Computed values

Ga6In8Mg in #148 by r2SCAN meta-GGA -> mean Bader basin volume V_Bader of Mg 9.3 Å^3, mean Bader basin volume V_Bader of In 25.6 Å^3, mean Bader basin volume V_Bader of Ga 24.5 Å^3
RuAg2BaBr8 in #2 by r2SCAN+rVV10 -> mean Bader basin volume V_Bader of Ag 20.4 Å^3, mean Bader basin volume V_Bader of Ba 27.5 Å^3, mean Bader basin volume V_Bader of Ru 14.1 Å^3, mean Bader basin volume V_Bader of Br 32.5 Å^3
Rb3As2Cl9 in #164 by r2SCAN+rVV10 -> mean Bader basin volume V_Bader of Rb 28.1 Å^3, mean Bader basin volume V_Bader of As 13.7 Å^3, mean Bader basin volume V_Bader of Cl 30.5 Å^3
CaO2 (calcium dioxide) in #15 by r2SCAN meta-GGA -> mean Bader basin volume V_Bader of Ca 11.4 Å^3, mean Bader basin volume V_Bader of O 12.7 Å^3
CrMgO3 in #62 by r2SCAN+U -> mean Bader basin volume V_Bader of Mg 4.7 Å^3, mean Bader basin volume V_Bader of Cr 6.7 Å^3, mean Bader basin volume V_Bader of O 11.6 Å^3
PtRhHfSc in #216 by r2SCAN meta-GGA -> mean Bader basin volume V_Bader of Sc 10.0 Å^3, mean Bader basin volume V_Bader of Hf 13.3 Å^3, mean Bader basin volume V_Bader of Rh 21.9 Å^3, mean Bader basin volume V_Bader of Pt 24.7 Å^3
Al2Cu9Ge in #123 by r2SCAN meta-GGA -> mean Bader basin volume V_Bader of Cu 13.0 Å^3, mean Bader basin volume V_Bader of Al 7.3 Å^3, mean Bader basin volume V_Bader of Ge 14.7 Å^3
MnAg3Br7 in #8 by r2SCAN+U+rVV10 -> mean Bader basin volume V_Bader of Ag 20.4 Å^3, mean Bader basin volume V_Bader of Mn 11.6 Å^3, mean Bader basin volume V_Bader of Br 34.7 Å^3
AuTa5S in #216 by r2SCAN meta-GGA -> mean Bader basin volume V_Bader of Ta 16.5 Å^3, mean Bader basin volume V_Bader of Au 22.8 Å^3, mean Bader basin volume V_Bader of S 18.4 Å^3
K3SbSeS3 in #161 by r2SCAN+rVV10 -> mean Bader basin volume V_Bader of K 21.7 Å^3, mean Bader basin volume V_Bader of Sb 19.5 Å^3, mean Bader basin volume V_Bader of Se 40.1 Å^3, mean Bader basin volume V_Bader of S 36.3 Å^3
spinel Rh2NiS4 by r2SCAN meta-GGA -> mean Bader basin volume V_Bader of Ni 12.9 Å^3, mean Bader basin volume V_Bader of Rh 13.5 Å^3, mean Bader basin volume V_Bader of S 18.4 Å^3
RhP2 (rhodium diphosphide) in #58 by r2SCAN meta-GGA -> mean Bader basin volume V_Bader of Rh 14.9 Å^3, mean Bader basin volume V_Bader of P 15.4 Å^3
K3RbAs2O5 in #8 by r2SCAN meta-GGA -> mean Bader basin volume V_Bader of Rb 26.8 Å^3, mean Bader basin volume V_Bader of K 20.0 Å^3, mean Bader basin volume V_Bader of As 21.8 Å^3, mean Bader basin volume V_Bader of O 17.5 Å^3
ordered K0.5Na0.5C in #62 by r2SCAN meta-GGA -> mean Bader basin volume V_Bader of K 21.5 Å^3, mean Bader basin volume V_Bader of Na 9.7 Å^3, mean Bader basin volume V_Bader of C 22.6 Å^3
Mg24Er5 in #217 by r2SCAN meta-GGA -> mean Bader basin volume V_Bader of Er 25.2 Å^3, mean Bader basin volume V_Bader of Mg 20.3 Å^3
In2Ag2Mg2La in #166 by r2SCAN meta-GGA -> mean Bader basin volume V_Bader of La 26.2 Å^3, mean Bader basin volume V_Bader of Mg 7.4 Å^3, mean Bader basin volume V_Bader of Ag 28.7 Å^3, mean Bader basin volume V_Bader of In 33.1 Å^3
Co3Er2Si5 in #15 by r2SCAN meta-GGA -> mean Bader basin volume V_Bader of Er 14.2 Å^3, mean Bader basin volume V_Bader of Co 13.9 Å^3, mean Bader basin volume V_Bader of Si 14.7 Å^3
Ga6IrCo5 in #65 by r2SCAN meta-GGA -> mean Bader basin volume V_Bader of Co 11.9 Å^3, mean Bader basin volume V_Bader of Ir 18.4 Å^3, mean Bader basin volume V_Bader of Ga 11.2 Å^3
Sr2AlUS6 in P21/c by r2SCAN meta-GGA -> mean Bader basin volume V_Bader of Sr 18.9 Å^3, mean Bader basin volume V_Bader of Al 4.8 Å^3, mean Bader basin volume V_Bader of U 18.1 Å^3, mean Bader basin volume V_Bader of S 28.6 Å^3
C16H16N2O4Se in #15 by r2SCAN+rVV10 -> mean Bader basin volume V_Bader of C 9.4 Å^3, mean Bader basin volume V_Bader of H 5.6 Å^3, mean Bader basin volume V_Bader of O 17.9 Å^3, mean Bader basin volume V_Bader of N 13.9 Å^3, mean Bader basin volume V_Bader of Se 27.8 Å^3
La2Pd4ZnAl3 in P-4m2 by r2SCAN meta-GGA -> mean Bader basin volume V_Bader of La 22.2 Å^3, mean Bader basin volume V_Bader of Pd 26.7 Å^3, mean Bader basin volume V_Bader of Zn 15.4 Å^3, mean Bader basin volume V_Bader of Al 10.0 Å^3
Sn4As3Se in C2/m by r2SCAN+rVV10 -> mean Bader basin volume V_Bader of Sn 21.9 Å^3, mean Bader basin volume V_Bader of As 25.8 Å^3, mean Bader basin volume V_Bader of Se 27.8 Å^3
Lu3O4Br in #63 by r2SCAN meta-GGA -> mean Bader basin volume V_Bader of Lu 12.7 Å^3, mean Bader basin volume V_Bader of O 14.7 Å^3, mean Bader basin volume V_Bader of Br 32.7 Å^3
AlGaCoO4 in #76 by r2SCAN+U -> mean Bader basin volume V_Bader of Co 8.6 Å^3, mean Bader basin volume V_Bader of Ga 8.7 Å^3, mean Bader basin volume V_Bader of Al 3.2 Å^3, mean Bader basin volume V_Bader of O 12.0 Å^3